Calculated properties

W(110), with half a layer of O in threefold hollows (2×1), band of the antisymmetric W-O stretch of O bonded to Si and three W (the higher in wavenumber of 2 such; one mode per cell) at the reacting site after the step SiMe3(NMe2) → SiMe3* + NMe2*, 1.1 nm² cell by PBEsol (remark: such values missed their lab check in r2SCAN+rVV10; the product may have lower forms) -> harmonic wavenumber 434 cm-1
vacuum-separated HfO<sub>2</sub> (111) slab containing 5 cation planes and constructed from the nonpolar orthorhombic structure (space group Pbcn), orientation given in the axes of a 4.9 × 5.7 × 5.2 Å cell, both faces clean by LDA on r2SCAN+rVV10 geometries (remark: not checked against measurements; it may have no barrier to the lower form; only metastable) -> surface energy (mean of both faces) 1.6 J/m2, energy relative to the bulk monoclinic (P21/c) phase 656.9 meV per cation, magnitude of the difference between its faces' vacuum levels 0.00 eV
bare monoclinic ZrO2(-111), O atom (bonded to 2 O, and to Zr of the surface) of intact adsorbed O3, coverage 0.75 per nm² by r2SCAN on r2SCAN+rVV10 geometries -> Bader charge of O (ground state) -0.11 e
wurtzite AlN (space group P63mc), Y on Al's site next to interstitial N, charge +2, spin 1/2, about C1 symmetry, nucleus: Al with 4 N at 1.83 to 2.00 Å, 2.49 Å from the atom with the most spin by r2SCAN on HSE06 geometries -> quadrupole coupling eQVzz/h of ²⁷Al 21.4 MHz, net spin on the atom (in its Voronoi cell) 0.018 electrons
Co(0001) (clean surface), N atom (bonded to C and N, and to Co of the surface) of intact adsorbed 1,2,4-triazole, areal coverage of 1.19 per square nanometer by r2SCAN ΔSCF on r2SCAN+rVV10 geometries (remark: its lab check passed, but had no case like this) -> core-level N 1s binding energy (from the Fermi level, calibrated to one measured line) 400.16 eV
solid Re(C7H11)(CO)3 (C7H11 has SMILES C=C(C)[CH-]C(=C)C), hypothetical molecular crystal isostructural with its manganese counterpart, space group P21/m, 2 formula units per primitive cell by PBE0-D4//rev-vdW-DF2 (remark: the same calculation in rev-vdW-DF2 missed its lab check on differences between like compounds; melting and decomposition are ignored; this method overstates metal-organics' vapor pressures, on average over tenfold) -> log10 of the vapor pressure in Pa (25 °C) 1.3, log10 of the vapor pressure in Pa (75 °C) 3.3, log10 of the vapor pressure in Pa (125 °C) 4.9, sublimation temperature at a vapor pressure of 1 Torr 317 K
aqueous conversion of [Al(C2H4NO2)(H2O)4]²⁺ (octahedral, singlet, ligand bound by 1 amine N and 1 carboxyl O) to [Al(C2H5NO2)(OH)(H2O)4]²⁺ (octahedral, singlet, ligand bound by 1 carboxyl O, protonated at amine N), balanced by liquid water; ligand, in any protonation state: glycinate by ωB97M-V/SMD//B3LYP-D4 with 12 explicit outer waters and a learned potential's vibrations (remark: not checked against measurements; unsure by about 10 kJ/mol) -> standard Gibbs energy change at 25 °C 12.0 kJ/mol
unmodified silver (111), ordered monolayer of the phosphonic acid C6H7O3P (R-PO(OH)2 → RPO3* + H2, R = phenyl), areal density 3.97 nm⁻², 2-molecule supercell by rev-vdW-DF2 (remark: this kind of calculation missed its lab check; such tilts were far too large) -> mean tilt of the tails from the surface normal 7.5 degrees
wurtzite-type ZnO with calcium substituted on 8.33% of the cation sites, (0001) thin film, in-plane biaxial strain -1%, one Zn<sub>44</sub>Ca<sub>4</sub>O<sub>48</sub> quasirandom supercell, homogeneous ferroelectric switching along the path through the planar h-BN-like configuration by r2SCAN+rVV10 -> mean travel of the anions relative to the cations 1.292 Å, effective charge of an anion over its travel -1.98 e
MoSi<sub>2</sub>(s) growth from the gas-phase reactants Mo(C<sub>6</sub>H<sub>6</sub>)<sub>2</sub> + 2 SiH<sub>4</sub> with C<sub>6</sub>H<sub>6</sub>, 3 C<sub>2</sub>H<sub>2</sub> and 4 H<sub>2</sub> as gaseous by-products by CCSD(T) with measured sublimation enthalpies and rev-vdW-DF2's formation energy of the solid -> reaction enthalpy at 298 K 2.62 eV
C-type Sc<sub>2</sub>O<sub>3</sub>, complex formed by F at the O position and Mg at the Sc position, lowest-energy configuration for each charge state by r2SCAN (remark: not checked against measurements) -> relaxation volume (charge 0) -1.2 Å³, slope of the formation energy with tensile biaxial strain in the (001) plane (charge 0, minimum over orientations) 9 meV/%, slope of the formation energy with tensile biaxial strain in the (001) plane (charge 0, maximum over orientations) 21 meV/%, slope of the formation energy with tensile strain under uniaxial stress along [110] (charge 0, minimum over orientations) -1 meV/%, slope of the formation energy with tensile strain under uniaxial stress along [110] (charge 0, maximum over orientations) 12 meV/%
clean m-WO<sub>3</sub>(001) surface with an adsorbed W_2 cluster, most stable configuration found, no reaction with the surface by rev-vdW-DF2 (remark: the same calculation in r2SCAN+rVV10 missed its lab check; may include a change of the surface itself; an atom lies within the surface; rests on an intact structure that is metastable against reacting with the surface) -> binding energy per atom against isolated adatoms (positive if bound) -0.34 eV, energy to detach one atom as an isolated adatom -0.68 eV
wurtzite AlN with B on 4.17% of the cation sites and Y on 4.17% of the cation sites, stress-free, one quasi-random Al44B2Y2N48 cell, uniform polarization reversal through the layered hexagonal structure by r2SCAN+rVV10 -> volume per cation site (at the transition state) 19.80 Å³, c/a ratio (at the transition state) 1.295, calculated band gap (at the transition state) 3.3 eV
unmodified tantalum (110), ordered monolayer of the phosphonic acid C11H23O3P (R-PO(OH)2 → RPO3H* + ½ H2, R = undec-10-enyl) by optB88-vdW on rev-vdW-DF2 geometries (remark: this kind of calculation missed its lab check) -> packing density with the lowest energy per molecule (out of 3.72, 4.35 and 5.21) 3.72 molecules/nm²
the product complex of the gas-phase abstraction RuH2(PF3)4 + OH → RuH(PF3)4 + H2O, doublet by PW6B95-D3(BJ)//ωB97X-D3(BJ) (remark: not checked against measurements) -> enthalpy at 298 K relative to the separated reactants -196.3 kJ/mol
Ge–O bond cleavage in Ge(OH)<sub>3</sub>-OGe(OH)<sub>3</sub> (a cluster model of GeO<sub>2</sub>) by HF<sub>2</sub>⁻ in aqueous solution, associative attack at 1 molar etchant, with 4 more water molecules included explicitly by ωB97M-V/C-PCM//B3LYP-D4 (remark: this method missed its lab check) -> Gibbs energy of the reactant complex relative to the separated reactants (25 °C) 7.1 kJ/mol, Gibbs energy of the first transition state relative to the separated reactants (Ge-F forms, 25 °C) 19.3 kJ/mol, Gibbs energy of the first intermediate relative to the separated reactants (adduct, 25 °C) -6.0 kJ/mol, Gibbs energy of the second intermediate relative to the separated reactants (adduct, 25 °C) -5.7 kJ/mol, Gibbs energy of the third transition state relative to the separated reactants (Ge-O breaks, 25 °C) 11.3 kJ/mol, Gibbs energy of the product complex relative to the separated reactants (25 °C) -31.7 kJ/mol
Pb<sub>2</sub>ZrTiO<sub>6</sub> (space group R3m, rhombohedral), Ni at the Ti position, under the most favourable growth conditions for the dopant, Δμ_Ni = -1.31 eV and Δμ_Ti = -8.05 eV relative to the elemental phases by r2SCAN with HSE06 band edges (remark: not checked against measurements) -> formation energy with Fermi level at valence band top (charge +2) 1.21 eV, formation energy with Fermi level at valence band top (charge +1) 1.76 eV, formation energy with Fermi level at valence band top (charge 0) 1.63 eV, formation energy with Fermi level at valence band top (charge -1) 2.68 eV, formation energy with Fermi level at valence band top (charge -2) 3.78 eV, formation energy with Fermi level at valence band top (charge -3) 7.93 eV
TaN(001)/a-HfO<sub>2</sub>/TaN(001) stack with 4.8 extra O atoms per nm², O vacancy (2.0 Å into the amorphous HfO2 from the electrode's outer plane; nearest its centre are N at 0.1 Å, Ta at 1.9 Å and Hf at 2.1 Å) in a stack by PBEsol on r2SCAN geometries (remark: atoms' shifts narrowly missed their lab check; one small model of the interface; the stack has a lower, rebuilt form; includes a wider rearrangement of the stack; atoms move off their sites) -> initial-state Hf 4f binding-energy shift caused by the defect (one atom 3.0 Å from the defect's centre, the higher in value of 2 sorts there) 0.17 eV, initial-state N 1s binding-energy shift caused by the defect (one atom 3.2 Å from the defect's centre) 0.16 eV, initial-state O 1s binding-energy shift caused by the defect (one atom 3.3 Å from the defect's centre) -0.05 eV, initial-state N 1s binding-energy shift caused by the defect (one atom 3.4 Å from the defect's centre) 0.12 eV, initial-state Ta 4f binding-energy shift caused by the defect (one atom 3.5 Å from the defect's centre) -0.05 eV
amorphous In-Ga oxide (In:Ga = 1:1), Ga atom (bonded to 5 O; 3.00 Å from the defect) at an O vacancy with one H 2.6 Å away (charge -1; as H on metal; the missing O was bonded to 2 In and 1 Ga; the metals nearest to the vacant site are Ga at 1.6 Å, In at 1.9 Å, In at 2.0 Å, Ga at 3.6 Å and In at 3.7 Å) by HSE06 on r2SCAN geometries (remark: such values missed their lab check; a learned potential made the glass; metals trap two of the electrons, and in HSE06 such forms are almost never as stable as charge +1) -> quadrupole coupling C_Q of ⁷¹Ga 10.9 MHz
amorphous Ga-Zn oxide (Ga:Zn = 1:1), O atom (bonded to 2 Ga and 1 Zn; 2.84 Å from the defect) at an O vacancy with one H 2.2 Å away (charge -1; as H on metal; the missing O was bonded to 2 Ga and 2 Zn; the metals nearest to the vacant site are Ga at 1.4 Å, Ga at 1.6 Å, Zn at 2.1 Å, Zn at 2.6 Å and Zn at 2.7 Å) by r2SCAN (remark: not checked against measurements; a learned potential made the glass; metals trap two of the electrons; without the cell's charged background, about 0.2 eV higher per unit of positive charge; with the core hole its sign may differ) -> initial-state O 1s binding-energy shift (relative to its element's mean in the defect-free film) 0.12 eV, initial-state O 1s binding-energy shift (relative to the same atom without the defect) 0.07 eV
Si(001)-(2×1):H surface with SB steps of the nonrebonded type, bare only at the reaction site, reaction SiCl3* + H* → SiCl2* + HCl(g) (elimination from an adsorbed fragment; the group's Cl leaves with the other site's H) at two neighbouring atoms of a step's edge (Si-SiCl3 and Si-H), 4.73 nm² surface cell by transition-state theory on HSE06-D3(BJ)//r2SCAN+rVV10 (remark: not checked against measurements; a lower path may exist) -> log10 of the rate constant of crossing the barrier in s⁻¹ (400 °C) -9.3, log10 of the rate constant of crossing the barrier in s⁻¹ (600 °C) -3.9, log10 of the rate constant of crossing the barrier in s⁻¹ (800 °C) -0.5, log10 of the rate constant of crossing the barrier in s⁻¹ (1000 °C) 1.8
CHC on the Al/Cu-terminated η2-CuAl(001) surface, with a the longest and b the shortest cell axis by rev-vdW-DF2 -> shortest bond from adsorbate C to surface Al 2.00 Å, C-C bond length within the adsorbate 1.25 Å, C-H bond length within the adsorbate 1.08 Å
RuSi (space group Pm-3m), Ca migration by the vacancy mechanism, on Si's site, paired with a vacancy of Si by optB86b-vdW on r2SCAN geometries (remark: not checked against measurements; activation energies built on it missed their lab check) -> migration barrier (in all three dimensions) 2.33 eV, top of the highest hop in which the guest moves (above the lowest guest-vacancy pair) 2.33 eV
aqueous cleavage of the Ge-Ge bond of Ge(OGeH<sub>3</sub>)<sub>2</sub>(GeH<sub>3</sub>)-GeH<sub>3</sub> (a cluster model of germanium under its native oxide) by OH⁻, associative attack at 1 molar etchant, with 3 more water molecules included explicitly by ωB97M-V/C-PCM//B3LYP-D4 (remark: this method missed its lab check) -> Gibbs energy of the reactant complex relative to the separated reactants (25 °C) 41.6 kJ/mol, Gibbs energy of the first transition state relative to the separated reactants (Ge-O forms, 25 °C) 41.6 kJ/mol, Gibbs energy of the first intermediate relative to the separated reactants (adduct, 25 °C) 17.6 kJ/mol, Gibbs energy of the second transition state relative to the separated reactants (Ge-Ge breaks, 25 °C) 49.9 kJ/mol, Gibbs energy of the second intermediate relative to the separated reactants (with the bond broken and a new group on the center, 25 °C) 41.9 kJ/mol, Gibbs energy of the third transition state relative to the separated reactants (H transfer, 25 °C) 63.8 kJ/mol
Ga7AlAs8 (space group F-43m), C on Ga's site, an ordered alloy, on the 4a site with 4 As neighbours at a mean 2.46 Å, with the pure elements as reservoirs by HSE06 (remark: not checked against measurements) -> formation energy with Fermi level in mid gap 4.91 eV, most stable charge with Fermi level in mid gap 1 e, formation energy with Fermi level at valence band top (charge +1) 4.17 eV, formation energy with Fermi level at valence band top (charge 0) 5.33 eV, formation energy with Fermi level at valence band top (charge -1) 6.67 eV
the aqueous cleavage of the Si-Sb bond of SiF3-SbH2 (a cluster model of antimony-doped silicon) by F⁻, 3 further explicit waters, etchant at 1 mol/L, associative path by PBE0-D3(BJ)/SMD//B3LYP-D4 (remark: this method missed its lab check; the change with temperature is unreliable; rough, as its top isn't a saddle) -> log10 of the Eyring rate per bond in s⁻¹ (80 °C, 1 mol/L of etchant) 6.0
amorphous Ga-Zn oxide (Ga:Zn = 2:1), O atom (neighbours Ga at 1.81 Å (which has 4 O), Ga at 1.84 Å (5 O), Zn at 2.06 Å (4 O); 3.53 Å from the defect) at an O vacancy (charge 0; the missing O was bonded to 2 Ga and 1 Zn; nearest metals Ga at 1.4 Å, Ga at 1.6 Å, Zn at 2.4 Å, Ga at 3.1 Å and Ga at 3.3 Å), 1 eV broadening, energy scale calibrated to ZnO's measured peak by r2SCAN with half a core hole (remark: not checked against measurements; a learned potential made the glass) -> peak cross-section of the O K-edge absorption (1st of 3 peaks) 1.06 Mb, peak cross-section of the O K-edge absorption (2nd of 3 peaks) 0.86 Mb, peak cross-section of the O K-edge absorption (3rd of 3 peaks) 0.68 Mb
dimerized Si<sub>0.5</sub>Ge<sub>0.5</sub>(100)-(2×1) with all dimer atoms singly capped by hydrogen, etch step H(g) → H (on the site's neighbour Si), with the surface's Si-Si parted (the first reaction of H• near the Ge-Si back bond of (*Ge)(*Si)(*SiH)GeH), near the site: one Si that starts bonded to Si at 2.34, Si at 2.36, Si at 2.39 and Ge at 2.40 Å, 1.22 nm² cell by r2SCAN+rVV10 (remark: not checked against measurements; one random arrangement of the alloy) -> reaction energy (from the separated reactants to the product) -1.00 eV
reaction MoCp2Cl2(g) + 4 Zn(C2H5)2(g) → Mo(s) + 2 Zn(C2H5)Cl(g) + 2 Zn(g) + 2 CpH(g) + 6 C2H4(g) + 2 H2(g) by optB88-vdW//rev-vdW-DF2 (remark: this method missed its lab check, putting depositions too far uphill) -> electronic reaction energy 4.89 eV, reaction free energy with each gas at 1 bar (200 °C) -1.78 eV, reaction free energy with each gas at 1 bar (300 °C) -3.00 eV, reaction free energy with each gas at 1 bar (400 °C) -4.21 eV
amorphous GaZnO_x (Ga/Zn = 1/2), Ga atom (bonded to 4 O; 3.49 Å from the defect) at interstitial H (charge +1; as a hydroxyl; nearest metals Ga at 2.4 Å, Zn at 2.4 Å, Zn at 2.5 Å, Zn at 2.9 Å and Zn at 3.0 Å) by HSE06 on r2SCAN geometries (remark: such values missed their lab check; a learned potential made the glass; includes a lasting rearrangement of the glass) -> quadrupole coupling C_Q of ⁷¹Ga -23.7 MHz
BAs (F-43m) with 3.12% of the B atoms replaced by Sn (1.1×10²¹ cm⁻³), without spin-orbit coupling, periodic arrangement of neutral dopant atoms, undoped bulk r2SCAN cell dimensions by TASK on r2SCAN geometries (remark: the same calculation in HSE06 missed its lab check) -> calculated change in the band gap (undoped host with as many electrons in jellium) -0.020 eV, optical effective mass (undoped host with as many electrons in jellium) 0.347 m_e, unscreened plasma energy (undoped host with as many electrons in jellium) 2.13 eV
aqueous cleavage of the Si-H bond of SiH(NH2)2-H (a cluster model of hydrogen-rich nitride or polysilazane) by water, 3 additional explicit water molecules, pure water, associative mechanism by ωB97M-V/C-PCM//B3LYP-D4 (remark: this method missed its lab check) -> Gibbs energy of the fourth transition state relative to the separated reactants (Si-O forms and 2 H transfers, 25 °C) 51.4 kJ/mol, Gibbs energy of the fourth intermediate relative to the separated reactants (adduct, 25 °C) -28.0 kJ/mol, Gibbs energy of the fifth transition state relative to the separated reactants (Si-H breaks, 25 °C) 40.4 kJ/mol, Gibbs energy of the fifth intermediate relative to the separated reactants (with the bond broken and a new group on the center, 25 °C) 5.5 kJ/mol, Gibbs energy of the sixth transition state relative to the separated reactants (H transfer, 25 °C) 11.6 kJ/mol, Gibbs energy of the product complex relative to the separated reactants (25 °C) -87.4 kJ/mol